First-principles data

Formula, Symmetry, Case, Method, me* [m₀]
chalcopyrite CdSiAs2, I-42d, "-2.25% biaxial strain in the (100) plane, other dimensions held", HSE06, 0.32